DFT results

hydroxylated α-cristobalite SiO2(101) (single silanols, 4.9 OH/nm²), band of the Hf-Cl stretch of Cl bonded to Hf (mixed with the bend of OH bonded to C and Hf; one mode per cell) at the reacting site after the step O-HfCl3* + glycol → O-HfCl2(OCH2CH2OH)* + HCl (earlier: HfCl4 binds at O-H and loses Cl as HCl), supercell cross-section 1.6 nm²
functional: DFT (PBEsol)
remark: not checked against measurements; another conformer than in r2SCAN+rVV10; the product may have lower forms; less sure, as it couples to atoms that were held; rough, from few k-points
in-plane IR intensity per cell (x + y): 38 km/mol

Al(Me-amd)Cl2 adsorbed on Al-terminated NiAl(100), Me-amd: N,N'-dimethylacetamidinate
functional: optB88-vdW//rev-vdW-DF2
remark: the same calculation in rev-vdW-DF2 missed its lab check on binding energies
ΔG of adsorption at 200 °C and a pressure of 10 Pa, harmonic adsorbate model: -1.91 eV
ΔG of adsorption at 300 °C and a pressure of 10 Pa, harmonic adsorbate model: -1.55 eV
ΔG of adsorption at 400 °C and a pressure of 10 Pa, harmonic adsorbate model: -1.20 eV

rutile (titanium(IV) oxide), Ni substitutional on Ti (Ni_Ti), total magnetic moment 1 μB for q = +1 and 0 μB for q = 0
functional: DD-r2SCAN
remark: one charge is never the lowest (negative U); the spin is unsure; the same atoms are lower as another defect; depends on the cell's size
mass-weighted displacement ΔQ between charge states +1 and 0: 3.26 amu^½ Å
largest single-atom relaxation between charge states +1 and 0: 0.28 Å

AlN(10-10) passivated with one NH2 group per top-layer Al and one H atom per top-layer N, reaction NH2* + H2O2 → OOH* + NH3 (surface group's replacement), slab area 0.93 nm² per cell
functional: transition-state theory on HSE06-D3(BJ)//r2SCAN+rVV10
remark: not checked against measurements; other bonds change too
lg(k/s⁻¹) for passage over the barrier from the adsorbed state at 300 °C: 4.3
lg(k/s⁻¹) for passage over the barrier from the adsorbed state at 400 °C: 5.4

beta-gallium sesquioxide [C2/m], Li–H defect pair (Li_Ga–H_i), at the Ga site with 4 O neighbors (average distance 1.84 Å), spin moment 1 μB in the 0 charge state and 0 μB in the -1 charge state
functional: HISS
remark: such values missed their lab check
vertical transition energy for radiative electron capture, initial charge state 0: 1.94 eV
E_abs for electron photoemission to the conduction band from q = -1 (vertical): 4.81 eV

4H-SiC [P63mc], Ti on Si's site next to interstitial C, 4H polytype, charge +1, spin 1/2, on the quasi-cubic site of Si, about Cs symmetry, nucleus: Si with 4 C at 1.84 to 1.89 Å, 3.26 Å from the atom with the most spin, mean of 2 alike
functional: PBEsol on HSE06 geometries
remark: this charge is never the stable one
net unpaired spin inside the atomic Voronoi polyhedron: 0.004 electrons

bare Al(111), ordered monolayer of the thiol C4H10S (R-SH → RS* + ½ H2, R = butyl)
functional: r2SCAN+rVV10 on rev-vdW-DF2 geometries
remark: this kind of calculation missed its lab check
optimal packing density among 3.63, 4.15 and 4.84 (lowest energy per molecule): 3.63 molecules/nm²

Zr(CH3C(CH2)CH3)I3 adsorbed on Al-terminated D023-ZrAl3(110)
functional: optB88-vdW//rev-vdW-DF2
remark: the same calculation in rev-vdW-DF2 missed its lab check
formation energy referenced to solid Zr and gas-phase CH4, HI and H2: -3.87 eV

pristine (001) facet of C54-type TiSi2, C atom (bonded to 3 H and N; C-N 1.44 Å) of intact adsorbed SiH(NMe2)3, adsorbed at an areal density of 0.64/nm²
functional: r2SCAN ΔSCF on r2SCAN+rVV10 geometries
remark: its lab check passed, but had no case like this; the thin slab distorts; the surface is metastable, as it has a lower form
C 1s core-level binding energy relative to E_F (calibrated against one experimental peak): 286.34 eV

amorphous InGaZnO4 with a surface OH density of 6.9 nm⁻², those unreacted O-H bonds that were held in place (6 per cell) around the step O-H* + Si2Cl6 → O-Si(SiCl3)Cl2* + HCl (SiCl3 = trichlorosilyl), supercell cross-section 1.2 nm²
functional: finite-field PBEsol
remark: not checked against measurements; one small patch, and a learned potential made the glass; the product may have lower forms; each bond is taken as a local mode
sum of the infrared intensities of their stretching vibrations after the step, for light polarized along the surface normal: 107 km/mol

bond-breaking step CCO* → C2* + O* on oxygen-precovered molybdenum (321), 18.9 O nm⁻², cell cross-section 1.11 nm^2
functional: RPBE//rev-vdW-DF2
remark: not checked against measurements; the surface itself rearranges; the layer rearranges into a lower form than its reference; an adsorbed state may be short-lived; the layer rearranges into a higher form than its reference, and a lower one may exist; the layer has a lower arrangement that the search missed; may include a further rebuilding of the surface
ΔE_r (each adsorbed species calculated separately): 1.27 eV

reaction CH* → C* + H* on Sc/Si-terminated ScSi(010) (axes c < a < b)
functional: RPBE//rev-vdW-DF2
remark: not checked against measurements
ΔE_r (each adsorbed species calculated separately): 0.70 eV

ordered Sc0.125Al0.875N [Cm], Mn interstitial (Mn_i), atomically ordered alloy
functional: HSE06 hybrid DFT
remark: a lower state may be missing; less sure for a partly filled d or f shell; the host's gap may be too narrow; this method missed its lab check
(-/+) thermodynamic transition level above the valence band edge: 4.24 eV
(-/+) thermodynamic transition level below the conduction band edge: 1.10 eV

non-crystalline In–Ga–Zn oxide with [In]:[Ga]:[Zn] = 1:4:1, O atom (of a hydroxyl; neighbours Ga at 1.97 Å (which has 5 O), Ga at 2.08 Å (5 O), Ga at 2.11 Å (5 O); H at 0.990 Å; 0.99 Å from the defect) at interstitial H (charge -1; as a hydroxyl; nearest metals Ga at 2.3 Å, Ga at 2.5 Å, Ga at 2.5 Å, Ga at 2.6 Å and Ga at 2.7 Å)
functional: HSE06 on r2SCAN geometries
remark: such values missed their lab check; a learned potential made the glass; it may ionize in a larger cell; metals trap two of the electrons, and in HSE06 such forms are almost never as stable as charge +1
electric quadrupole coupling constant C_Q of the O-17 nucleus: -4.30 MHz
electric field gradient asymmetry parameter: 0.89

the gas-phase oxidative addition Rh(acac) + H2S → RhH(acac)(SH), acac: acetylacetonate
functional: ωB97M-V//ωB97X-D3(BJ)
remark: this method missed its lab check on activation energies; a ground state's spin is unsure
H(TS) − ΣH(isolated starting reactants) at 298 K for step 2 of 2 on the singlet path: -96.7 kJ/mol

zinc-blende gallium monoarsenide [F-43m], Sn substitutional on As (Sn_As), charge 0, spin 1/2, about C1 symmetry, nucleus: As with 4 Ga at 2.45 to 2.47 Å, 4.05 Å from the atom with the most spin
functional: r2SCAN on HSE06 geometries
remark: probably depends on the cell's size; sensitive to the k-mesh; the isotropic part lacks core polarization; in a test radical the isotropic part was over 25% off the all-electron value
A_iso(⁷⁵As): 22.4 MHz
⁷⁵As dipolar hyperfine coupling A_dip (A∥ = A_iso + 2A_dip): 20.0 MHz

ferroelectric lithium metatantalate, Ni substitutional on Li (Ni_Li)
functional: r2SCAN meta-GGA
d_min(Ni–O), q = +3: 1.88 Å
displacement of Ni from the lattice site in charge state +3: 0.33 Å
d_min(Ni–O), q = +2: 1.91 Å
displacement of Ni from the lattice site in charge state +2: 0.27 Å
d_min(Ni–O), q = +1: 2.06 Å
displacement of Ni from the lattice site in charge state +1: 0.19 Å

As vacancy decorated with 2 H near the interface of Al2O3 on an Ga-terminated GaAs(001) substrate, 1.7 Å into GaAs from interface 1 (cation-terminated top (001) face of GaAs, in contact with Al2O3)
functional: HSE06 hybrid DFT
remark: one site in one model; one charge is only metastable; includes a wider rearrangement of the stack; this method missed its lab check
thermodynamic charge transition level ε(-1/-2) referenced to the GaAs valence band maximum: 2.17 eV
thermodynamic charge transition level ε(-1/-3) referenced to the GaAs valence band maximum: 1.82 eV

reaction AlH(CH3)2I(a) + Cu(a) → AlH(CH3)I(a) + Cu(CH3)(a) on Al/Cu-terminated (101) θ-CuAl2
functional: harmonic transition-state theory on r2SCAN+rVV10//rev-vdW-DF2
remark: the same calculation in rev-vdW-DF2 missed its lab check on barriers; a bond is so stretched that an adsorbate may be little more than its pieces; the barrier may be far too high, as the path may not begin at the reactant's lowest pose; only an estimate, as no saddle converged; further bonds break past the saddle
log10 of the site-normalized forward rate constant in s⁻¹ at unit coverages, 200 °C: -1.9
log10 of the site-normalized forward rate constant in s⁻¹ at unit coverages, 300 °C: 0.5
log10 of the site-normalized forward rate constant in s⁻¹ at unit coverages, 400 °C: 2.3

reaction Ti(N(CH3)2)2Cl2* → Ti(N(CH3)2)2Cl* + Cl* on Al-terminated Al3Ti(110) precovered with 17.1 Al per nm², cell cross-section 1.4 nm^2
functional: RPBE//rev-vdW-DF2
remark: the reactant is unbound in this method, so this means little
E_a from the adsorbed reactant: 0.16 eV

monoclinic ZrO2 [P21/c], Sr on Zr's site next to Ta on Zr's site, charge -2, spin 1/2, about C1 symmetry
functional: r2SCAN on HSE06 geometries
total spin population on the O atoms: 0.25 electrons
total spin population on the Sr atoms: 0.00 electrons
total spin population on the Ta atoms: 0.57 electrons
total spin population on the Zr atoms: 0.18 electrons

hydroxylated α-Al2O3(0001), with 15.3 bridging OH per nm², reaction O-H* + Al(acac)3 → O-Al(acac)2* + Hacac (first ligand exchange), 1.37 nm² cell
functional: transition-state theory on HSE06-D3(BJ)//r2SCAN+rVV10
remark: r2SCAN+rVV10 missed its lab check on barriers; a higher saddle may lie on the way; crowded by its periodic images; other bonds change too; the products lie above the transition state
lg(k/s⁻¹) for passage over the barrier from the adsorbed state at 100 °C: -0.1
lg(k/s⁻¹) for passage over the barrier from the adsorbed state at 200 °C: 2.6
lg(k/s⁻¹) for passage over the barrier from the adsorbed state at 300 °C: 4.4
lg(k/s⁻¹) for passage over the barrier from the adsorbed state at 400 °C: 5.7

loss of CH3 from adsorbed Al(CH3)3, giving Al(CH3)2* and CH3*, on Al-terminated Al3Ta(110) already carrying 8.6 CH3O per nm², cell cross-section 1.4 nm^2
functional: r2SCAN+rVV10//rev-vdW-DF2
remark: the same calculation in rev-vdW-DF2 missed its lab check on clean surfaces' barriers; the surface itself rearranges; the layer rearranges into a higher form than its reference, and a lower one may exist; an adsorbed state may be short-lived; the layer has a lower arrangement that the search missed; the saddle has no imaginary mode on a rigid slab; getting through the layer probably has a higher barrier
reverse barrier height, E_b,rev, from products at infinite separation on the surface: 1.71 eV

amorphous indium-zinc oxide (1:2 In:Zn), Zn atom (neighbours O at 1.94, 1.97 and 1.98 Å; H at 1.66 Å; nearest metal Zn at 2.86 Å; 1.66 Å from the defect) at an O vacancy holding one H (charge -1; as H on metal; the missing O was bonded to 2 In and 2 Zn; nearest metals Zn at 1.9 Å, In at 2.1 Å, Zn at 2.4 Å, In at 2.5 Å and Zn at 2.9 Å)
functional: HSE06 on r2SCAN geometries
remark: such values missed their lab check; a learned potential made the glass; it may ionize in a larger cell; metals trap two of the electrons, and in HSE06 such forms are almost never as stable as charge +1; includes a lasting rearrangement of the glass
C_Q(⁶⁷Zn): -12.5 MHz
electric field gradient asymmetry parameter: 0.70